DFT results

Crystal & Symmetry & System & Theory & Remark & Result \\
\hline
Rh$_{2}$IrSb & I4/mmm & - & GGA-PBEsol & - & density of states N(E) averaged over approximately E$_{F}$ ± 0.2 eV 1.330 states/eV per atom; Fermi-surface average of v$_{F}$ 2.466 10⁵ m/s; Voigt–Reuss–Hill shear modulus 59.72 GPa; modulus of elasticity (Hill average) 165.9 GPa; C11 289.9 GPa; C12 253.2 GPa \\
MgNiO$_{2}$ & I4$_{1}$/amd & +1% biaxial strain in the (001) plane & LDA & not the ground state & density of states N(E) averaged over approximately E$_{F}$ ± 0.2 eV 0.482 states/eV per atom; spin polarization near the Fermi level 16.62 %; largest atomic spin magnetic moment 0.757 μ_B \\
BaVNiP2 & I-4m2 & - & r²SCAN & - & density of states N(E) averaged over approximately E$_{F}$ ± 0.2 eV 0.339 states/eV per atom; spin polarization near the Fermi level 54.12 %; largest atomic spin magnetic moment 1.267 μ_B \\
HfNb$_{2}$Mo$_{3}$ & Cmmm & on the lattice of TaNb2Mo3 & HSEsol & - & density of states N(E) averaged over approximately E$_{F}$ ± 0.2 eV 0.679 states/eV per atom \\
Pt & R-3m & - & r²SCAN & - & density of states N(E) averaged over approximately E$_{F}$ ± 0.2 eV 1.712 states/eV per atom; Fermi-surface average of v$_{F}$ 3.779 10⁵ m/s \\
Ta3Ru & Immm & - & MS0 & - & density of states N(E) averaged over approximately E$_{F}$ ± 0.2 eV 0.515 states/eV per atom; Fermi-surface average of v$_{F}$ 5.483 10⁵ m/s \\
PtPdAgSi & P4mm & - & HSE06 & - & density of states N(E) averaged over approximately E$_{F}$ ± 0.2 eV 0.210 states/eV per atom; Fermi-surface average of v$_{F}$ 9.657 10⁵ m/s \\
WTiSi & Pmmn & on the lattice of WMoSi & r²SCAN & - & density of states N(E) averaged over approximately E$_{F}$ ± 0.2 eV 0.509 states/eV per atom; direction-averaged ω$_{p}$ 3.165 eV; (ρλ)_avg over directions 18.56 10⁻¹⁶ Ω m² \\
Zr$_{2}$AgCd & P4/mmm & on the lattice of Zr2AgZn & GGA-PBEsol & doubtful & density of states N(E) averaged over approximately E$_{F}$ ± 0.2 eV 1.024 states/eV per atom \\
ZnTe & P6$_{3}$/mmc & - & LDA+SOC & - & density of states N(E) averaged over approximately E$_{F}$ ± 0.2 eV 0.278 states/eV per atom; Fermi-surface average of v$_{F}$ 5.780 10⁵ m/s \\
HfTiMoNi & P4mm & on the lattice of HfTiMoPd & r2SCAN+SOC & - & density of states N(E) averaged over approximately E$_{F}$ ± 0.2 eV 0.845 states/eV per atom; Fermi-surface average of v$_{F}$ 3.348 10⁵ m/s \\
Ta$_{2}$AlC MAX phase & P6$_{3}$/mmc & +2.4% biaxial strain in the (10-10) plane & r²SCAN & - & density of states N(E) averaged over approximately E$_{F}$ ± 0.2 eV 0.318 states/eV per atom; energy relative to the unstrained structure 18.87 meV per atom; average in-plane stress (tensile positive) 8.711 GPa \\
PtIr$_{2}$CuAl$_{4}$ & P4mm & - & HISS & - & density of states N(E) averaged over approximately E$_{F}$ ± 0.2 eV 0.194 states/eV per atom \\
Cu2SnGaP4 & I-4 & on the lattice of Cu2SnSiP4 & r2SCAN+D3(BJ) & - & density of states N(E) averaged over approximately E$_{F}$ ± 0.2 eV 0.441 states/eV per atom \\
ScTi$_{2}$PdN & I4/mcm & - & r²SCAN & - & density of states N(E) averaged over approximately E$_{F}$ ± 0.2 eV 0.464 states/eV per atom \\
Ca$_{2}$YCu$_{3}$ & P4/mmm & - & MS-B86bl & - & density of states N(E) averaged over approximately E$_{F}$ ± 0.2 eV 0.712 states/eV per atom \\
Sn2P2TeSe & Imm2 & - & HSE06 & - & density of states N(E) averaged over approximately E$_{F}$ ± 0.2 eV 0.338 states/eV per atom \\
Mo$_{2}$CuRh & I4/mmm & on the lattice of Mo2IrRh & LDA & - & density of states N(E) averaged over approximately E$_{F}$ ± 0.2 eV 1.307 states/eV per atom; Fermi-surface average of v$_{F}$ 2.867 10⁵ m/s \\
Hf$_{3}$C$_{2}$ & P-3m1 & on the lattice of Sc3C2 & HSE06 & - & density of states N(E) averaged over approximately E$_{F}$ ± 0.2 eV 0.529 states/eV per atom \\
La$_{2}$AsTe & R-3m & - & SG4 & - & density of states N(E) averaged over approximately E$_{F}$ ± 0.2 eV 0.424 states/eV per atom; Fermi-surface average of v$_{F}$ 5.667 10⁵ m/s; direction-averaged ω$_{p}$ 3.752 eV; Drude ħω_p (ab-plane component) 3.951 eV; intraband plasma energy for polarisation parallel to the c axis 3.319 eV; (ρλ)_avg over directions 21.85 10⁻¹⁶ Ω m² \\
La2GaAl2Ge & P-6m2 & +1% biaxial strain in the (0001) plane & rev-vdW-DF2 & - & density of states N(E) averaged over approximately E$_{F}$ ± 0.2 eV 0.419 states/eV per atom; energy relative to the unstrained structure 2.330 meV per atom; average in-plane stress (tensile positive) 1.511 GPa \\
L12 TiIr$_{3}$ & Pm-3m & at 10 GPa & r²SCAN & - & density of states N(E) averaged over approximately E$_{F}$ ± 0.2 eV 0.616 states/eV per atom; Fermi-surface average of v$_{F}$ 5.126 10⁵ m/s \\
Sr2IrCoSi2 & P-4m2 & - & HSE12s & - & density of states N(E) averaged over approximately E$_{F}$ ± 0.2 eV 0.416 states/eV per atom \\
ZrTiSi & Ima2 & - & r²SCAN & - & density of states N(E) averaged over approximately E$_{F}$ ± 0.2 eV 0.470 states/eV per atom; direction-averaged ω$_{p}$ 3.075 eV; (ρλ)_avg over directions 20.32 10⁻¹⁶ Ω m² \\